Ba5In5O12 (P-1) by r²SCAN → elastic constant (C45) -1.4 GPa, elastic constant (C46) -0.5 GPa, elastic constant (C56) 9.9 GPa
SrCa8Ir2 (C2/m) by r²SCAN → elastic constant (C44) 16.3 GPa, elastic constant (C55) 11.6 GPa, elastic constant (C66) 17.6 GPa, elastic constant (C15) -1.0 GPa, elastic constant (C25) -1.3 GPa, elastic constant (C35) 7.7 GPa
rhombohedral NiPdO3 (R-3) by r2SCAN+U → elastic constant (C15) -16.8 GPa
NdCr2B6 (Immm) by r²SCAN → elastic constant (C44) 212 GPa, elastic constant (C55) 205 GPa, elastic constant (C66) 206 GPa
Ba3AlO4 (Pnma) by r²SCAN → elastic constant (C44) 39.4 GPa, elastic constant (C55) 34.6 GPa, elastic constant (C66) 33.5 GPa
monoclinic Ti4MoBi (C2/m) by r²SCAN → elastic constant (C44) 90.1 GPa, elastic constant (C55) 60.9 GPa, elastic constant (C66) 80.5 GPa, elastic constant (C15) -7.5 GPa, elastic constant (C25) 2.6 GPa, elastic constant (C35) 19.6 GPa
orthorhombic CaCuAsO4 (Imma) by r²SCAN → elastic constant (C44) 34.0 GPa, elastic constant (C55) 38.7 GPa, elastic constant (C66) 31.4 GPa
monoclinic SrLa2Co3O9 (C2/c) by r2SCAN+U → elastic constant (C11) 235 GPa, elastic constant (C12) 121 GPa, elastic constant (C13) 101 GPa, elastic constant (C22) 225 GPa, elastic constant (C23) 126 GPa, elastic constant (C33) 251 GPa
tetragonal SrCa4Pd5 (P4/mmm) by r²SCAN → elastic constant (C11) 86.1 GPa, elastic constant (C12) 41.5 GPa, elastic constant (C13) 46.7 GPa, elastic constant (C33) 83.2 GPa, elastic constant (C44) 24.4 GPa, elastic constant (C66) 26.2 GPa
orthorhombic CaTi2O5 (Pbam) by r²SCAN → elastic constant (C44) 74.8 GPa, elastic constant (C55) 56.7 GPa, elastic constant (C66) 69.7 GPa
CrTi3S6 (R-3) by r²SCAN → elastic constant (C11) 159 GPa, elastic constant (C12) 32.9 GPa, elastic constant (C13) 27.6 GPa, elastic constant (C33) 101 GPa, elastic constant (C44) 51.6 GPa, elastic constant (C14) -1.1 GPa
monoclinic La4N2Se3 (C2/m) by r2SCAN+rVV10 → elastic constant (C11) 92.4 GPa, elastic constant (C12) 46.3 GPa, elastic constant (C13) 34.9 GPa, elastic constant (C22) 118 GPa, elastic constant (C23) 29.8 GPa, elastic constant (C33) 98.1 GPa
rhombohedral CuFeO3 (R-3) by r2SCAN+U → elastic constant (C11) 336 GPa, elastic constant (C12) 160 GPa, elastic constant (C13) 144 GPa, elastic constant (C33) 312 GPa, elastic constant (C44) 97.6 GPa, elastic constant (C14) 5.4 GPa
CuMg2Ta2O8 (C2/c) by r²SCAN (remark: elastically unstable) → elastic constant (C44) 34.0 GPa, elastic constant (C55) 64.3 GPa, elastic constant (C66) -14.8 GPa, elastic constant (C15) 27.7 GPa, elastic constant (C25) 8.1 GPa, elastic constant (C35) 38.8 GPa
orthorhombic PuSi (Pnma) by r²SCAN → elastic constant (C44) 54.5 GPa, elastic constant (C55) 48.2 GPa, elastic constant (C66) 81.1 GPa
orthorhombic La6RhZn5 (Immm) by r²SCAN → elastic constant (C44) 21.8 GPa, elastic constant (C55) 14.4 GPa, elastic constant (C66) 25.6 GPa